Simulation summary

Q: What does r2SCAN+rVV10 give for VOCl2 (C2/m)?
A: The volume is 18.1 Å³ per atom.

Q: What does PET-MAD-S 1.6 (machine-learned potential) give for CaYCu4 (F-43m)?
A: The G_VRH is 19.07 GPa, the Hill Young's modulus E_H is 52.88 GPa, the elastic modulus C11 is 95.59 GPa, the elastic modulus C12 is 68.67 GPa, the elastic modulus C44 is 24.08 GPa and the Poisson's ratio from the Hill-averaged bulk and shear moduli is 0.387.

Q: What does DFT (PBEsol) give for ScMn2 (Fd-3m)?
A: The ΔH_f is -0.16 eV atom⁻¹.

Task: estimate the HSE03 result for ZrTiV3Ir (R3m).
Answer: density of states within about 0.2 eV of the Fermi energy 0.347 states/eV per atom